Calculated properties

Cr3Ge5Se2Te6 (space group Cm)
functional: PET-OMat-S (machine-learned potential)
E_f: -0.08 eV atom⁻¹

Ru3RhCo6 (space group No. 156), +3% [1-100] uniaxial strain
functional: SevenNet-l3i5 (machine-learned potential)
E(ε) − E(0): 6.974 meV/atom
uniaxial stress (tension positive): 5.931 GPa

Ca2SmIr (space group Cmcm)
functional: HSE03
mean density of states in a window of roughly ±0.2 eV centred on EF: 0.549 states/eV per atom
spin polarization near the Fermi level: 16.52 %
maximum atom-resolved spin moment: 5.849 μ_B

FePt2Ga (space group No. 123)
functional: r2SCAN
mean density of states in a window of roughly ±0.2 eV centred on EF: 0.455 states/eV per atom
average vF: 3.422 10⁵ m/s
spin polarization near the Fermi level: -55.42 %
maximum atom-resolved spin moment: 3.172 μ_B
mL (most magnetic element): 0.068 μ_B

Ta3WS6 (space group R3), +0.8% uniaxial strain along [11-20]
functional: MS-PBEl
mean density of states in a window of roughly ±0.2 eV centred on EF: 0.529 states/eV per atom

PtNi (space group No. 59), +2% [001] uniaxial strain
functional: PBEsol
mL (most magnetic element): 0.023 μ_B
E(ε) − E(0): 3.162 meV/atom
uniaxial stress (tension positive): 3.396 GPa

LiAl2NbO6 (space group No. 146)
functional: r2SCAN
E_f: -3.03 eV atom⁻¹

bismuth telluride (space group No. 164), (0001) in-plane biaxial strain of +2%, no out-of-plane cell relaxation
functional: GLLB-SC
electron band mass: 0.15 m_0
experiment: unstrained Bi2Te3 (tetradymite, R-3m): electron mass 0.58 m_e (density-of-states)